Calculated properties

ωB97M-V/C-PCM//B3LYP-D4 run on breaking of the Sc-O bond in a cluster model of Sc2O3, Sc(OH)2(H2O)-OSc(OH)2(H2O), on reaction with HF2⁻ in the aqueous phase, 3 additional explicit water molecules, 1 M etchant, alternative to the lowest pathway found, incoming group binds to the metal first (remark: this method missed its lab check; the metal has fewer neighbors than in many solids, so may react far more easily than its film; the metal may hold too few waters; ωB97M-V's barriers on metals are below measured ones; forms with a further bridge, which can be much lower, were left out) finished: activation free energy at 25 °C (largest rise from the reactants or any earlier minimum) = 66.2 kJ/mol
ωB97M-V/C-PCM//B3LYP-D4 run on breaking of the Ga-Sb bond in a cluster model of GaSb, Ga(OH)2(H2O)-SbH2, on reaction with OH⁻ in the aqueous phase, hydrolysis reaction, 3 additional explicit waters, etchant concentration 1 mol/L (remark: this method missed its lab check; the metal has fewer neighbors than in many solids, so may react far more easily than its film; the metal may hold too few waters; ωB97M-V's barriers on metals are below measured ones) finished: activation free energy at 25 °C (largest rise from the reactants or any earlier minimum) = 74.9 kJ/mol, log10 of the pseudo-first-order Eyring rate constant per bond in s⁻¹ at 25 °C and 1 mol/L etchant = -0.3
PBE0-D3(BJ)/SMD//B3LYP-D4 run on aqueous cleavage of the Si-O bond of Si(CH3)2-O in the ring Si(CH3)2O(SiH2O)2 (a cluster model of a low-k organosilicate) by OH⁻, 3 additional explicit water molecules, 1 M etchant, associative mechanism (remark: this method missed its lab check) finished: activation free energy at 25 °C (largest rise from the reactants or any earlier minimum) = 64.7 kJ/mol, log10 of the pseudo-first-order Eyring rate constant per bond in s⁻¹ at 25 °C and 1 mol/L etchant = 1.5
LC-ωPBE-D3(BJ)/SMD//B3LYP-D4 run on cleavage of the Zr–O bond by NH3 in water for the Zr(OH)3-OZr(OH)3 cluster model of ZrO2, 3 additional explicit water molecules, 1 M etchant, pathway in which the metal first binds the incoming group (remark: this method missed its lab check; the metal has fewer neighbors than in many solids, so may react far more easily than its film; the metal may hold too few waters; ωB97M-V's barriers on metals are below measured ones; forms with a further bridge, which can be much lower, were left out) finished: activation free energy at 25 °C (largest rise from the reactants or any earlier minimum) = 65.7 kJ/mol, log10 of the pseudo-first-order Eyring rate constant per bond in s⁻¹ at 25 °C and 1 mol/L etchant = 1.3